{"compound": "wurtzite GaN", "space_group": "P63mc", "system": "interstitial Ta, net spin 1 μB at charge +4 and 0 μB at charge +3, in a metastable form at charge +3", "method": "DFT-HSE06", "remark": "the same atoms are lower as another defect; such values missed their lab check", "E_rel (q = +4, from the q = +3 geometry) [eV]": 1.60, "HR factor, q = +4, starting at the q = +3 geometry": 70, "effective vibrational energy ħΩ of the charge +4 state along the +4/+3 configuration coordinate [meV]": 21, "E_rel (q = +3, from the q = +4 geometry) [eV]": 0.97, "HR factor, q = +3, starting at the q = +4 geometry": 53, "effective vibrational energy ħΩ of the charge +3 state along the +4/+3 configuration coordinate [meV]": 16}
{"compound": "diamond cubic Si", "system": "In–In defect pair (InSi–InSi), net spin 0 μB at charge 0 and 1 μB at charge -1", "method": "DFT-r2SCAN", "remark": "such values missed their lab check", "E_rel (q = 0, from the q = -1 geometry) [eV]": 0.13, "HR factor, q = 0, starting at the q = -1 geometry": 7.4, "effective vibrational energy ħΩ of the charge 0 state along the 0/-1 configuration coordinate [meV]": 18, "E_rel (q = -1, from the q = 0 geometry) [eV]": 0.15, "HR factor, q = -1, starting at the q = 0 geometry": 7.3, "effective vibrational energy ħΩ of the charge -1 state along the 0/-1 configuration coordinate [meV]": 21}
{"compound": "3C-SiC", "space_group": "F-43m", "system": "B replacing C (BC), net spin 2 μB at charge +1 and 1 μB at charge 0", "method": "DFT-HSE06", "remark": "from an extrapolated curve; such values missed their lab check", "E_rel (q = +1, from the q = 0 geometry) [eV]": 0.29, "HR factor, q = +1, starting at the q = 0 geometry": 4.6}
{"compound": "alpha-Al2O3", "space_group": "R-3c", "system": "interstitial Ta, net spin 1 μB at charge +2 and 2 μB at charge +1", "method": "HISS", "remark": "one charge is never the lowest (negative U); such values missed their lab check", "E_rel (q = +2, from the q = +1 geometry) [eV]": 1.15, "HR factor, q = +2, starting at the q = +1 geometry": 22, "effective vibrational energy ħΩ of the charge +2 state along the +2/+1 configuration coordinate [meV]": 41, "E_rel (q = +1, from the q = +2 geometry) [eV]": 1.17, "HR factor, q = +1, starting at the q = +2 geometry": 21, "effective vibrational energy ħΩ of the charge +1 state along the +2/+1 configuration coordinate [meV]": 45}
{"compound": "monoclinic HfO2", "space_group": "P21/c", "system": "Sn–Ta defect pair (SnHf–TaHf), net spin 1 μB at charge 0 and 0 μB at charge -1", "method": "DFT-HSE06", "remark": "one charge is never the lowest (negative U); such values missed their lab check", "E_rel (q = 0, from the q = -1 geometry) [eV]": 1.14, "HR factor, q = 0, starting at the q = -1 geometry": 24, "effective vibrational energy ħΩ of the charge 0 state along the 0/-1 configuration coordinate [meV]": 41, "E_rel (q = -1, from the q = 0 geometry) [eV]": 1.03, "HR factor, q = -1, starting at the q = 0 geometry": 21, "effective vibrational energy ħΩ of the charge -1 state along the 0/-1 configuration coordinate [meV]": 43}
{"compound": "monoclinic Ga2O3", "system": "Co replacing Ga (CoGa), on the Ga site with 6 O neighbours at a mean 2.00 Å, net spin 1 μB at charge +1 and 0 μB at charge 0", "method": "DFT-r2SCAN", "remark": "the spin is unsure; a lower electronic state was found; such values missed their lab check", "E_rel (q = +1, from the q = 0 geometry) [eV]": 0.61, "HR factor, q = +1, starting at the q = 0 geometry": 10, "effective vibrational energy ħΩ of the charge +1 state along the +1/0 configuration coordinate [meV]": 50, "E_rel (q = 0, from the q = +1 geometry) [eV]": 0.64, "HR factor, q = 0, starting at the q = +1 geometry": 10, "effective vibrational energy ħΩ of the charge 0 state along the +1/0 configuration coordinate [meV]": 51}
{"compound": "3C-GaP", "system": "antisite P on the Ga sublattice (PGa), net spin 1 μB at charge +1 and 0 μB at charge 0", "method": "DFT-r2SCAN", "remark": "from an extrapolated curve; such values missed their lab check", "E_rel (q = +1, from the q = 0 geometry) [eV]": 1.30}
{"compound": "HfZrO4", "space_group": "Pc", "system": "vacancy–vacancy defect pair (VO–VZr), on the O site with 2 Hf + 1 Zr neighbours at a mean 2.11 Å, net spin 1 μB at charge +1 and 0 μB at charge 0, in a metastable form at charge 0", "method": "DFT-r2SCAN", "remark": "from an extrapolated curve; such values missed their lab check", "E_rel (q = +1, from the q = 0 geometry) [eV]": 1.11, "HR factor, q = +1, starting at the q = 0 geometry": 28}